Simulation summary

BaZnSi [Pmmm]
functional: r²SCAN
wavelength (dip in reflectance): 520 nm
reflectance (dip in reflectance): 34 %

PtPd₃Ba₂Sb₄ [P-4m2]
functional: r²SCAN
wavelength (dip in reflectance): 520 nm
reflectance (dip in reflectance): 31 %

Y2Rh3Sb [P63/mmc]
functional: r²SCAN
wavelength (dip in reflectance): 740 nm
reflectance (dip in reflectance): 54 %

SrZrTiIr2 [I-4m2]
functional: r²SCAN
wavelength (dip in reflectance): 400 nm
reflectance (dip in reflectance): 38 %

CuNi₃Ca₂P₄ [P-4m2]
functional: r²SCAN
wavelength (dip in reflectance): 450 nm
reflectance (dip in reflectance): 26 %

Ag₄Mg₅Sc [P4/mmm]
functional: r²SCAN
wavelength (dip in reflectance): 570 nm
reflectance (dip in reflectance): 68 %

PtPd₆Zr [P4/mmm]
functional: r²SCAN
wavelength (dip in reflectance): 740 nm
reflectance (dip in reflectance): 55 %

UCaP₂ [R-3m]
functional: r²SCAN
wavelength (dip in reflectance): 540 nm
reflectance (dip in reflectance): 33 %

PtTa₂Te₆ [C2/m]
functional: r2SCAN+rVV10
wavelength (dip in reflectance): 400 nm
reflectance (dip in reflectance): 38 %

Sc₈C₃O₃N [R-3m]
functional: r²SCAN
wavelength (dip in reflectance): 670 nm
reflectance (dip in reflectance): 26 %

Au₂MgSrLi [I-4m2]
functional: r²SCAN
wavelength (dip in reflectance): 700 nm
reflectance (dip in reflectance): 66 %

LaIrPdGe2 [P4/nmm]
functional: r²SCAN
wavelength (dip in reflectance): 490 nm
reflectance (dip in reflectance): 34 %

IrFe₂Ge [F-43m]
functional: r²SCAN
wavelength (dip in reflectance): 420 nm
reflectance (dip in reflectance): 36 %

Pd₁₂Ti₃Sc [P4/mmm]
functional: r²SCAN
wavelength (dip in reflectance): 480 nm
reflectance (dip in reflectance): 55 %

InRhCa₂Ba [P4/mmm]
functional: r²SCAN
wavelength (dip in reflectance): 390 nm
reflectance (dip in reflectance): 35 %

Ni₄Ag₃SrO₁₂ [Im-3]
functional: r2SCAN+U
wavelength (dip in reflectance): 690 nm
reflectance (dip in reflectance): 24 %